Simulation summary

| Compound | Space group | Theory | Result | expt. |
|---|---|---|---|---|
| triclinic LiGdW2O8 | P-1, no. 2 | r2SCAN+U | ρ_calc 7.06 g/cm³; decomposition energy (negative if stable) 11 meV atom⁻¹ | - |
| cubic Li2MgAl | Fm-3m, no. 225 | DFT-PBE | ρ_calc 1.57 g/cm³; decomposition energy (negative if stable) 35 meV atom⁻¹; atomisation energy per atom 2.14 eV per atom; electronic DOS g(EF) 0.32 per eV per atom | - |
| Hg3SnF6 | R-3 | DFT-r2SCAN | ρ_calc 7.75 g/cm³; decomposition energy (negative if stable) 3 meV atom⁻¹; atomisation energy per atom 2.91 eV per atom | - |
| rhombohedral LaCoO3 | R3m, no. 160 | r2SCAN+U | ρ_calc 5.75 g/cm³; decomposition energy (negative if stable) 244 meV atom⁻¹; electronic DOS g(EF) 0.06 per eV per atom | LaCoO3 (R-3c): density = 7280 kg/m³ (298 K, theoretical density from lattice constants) |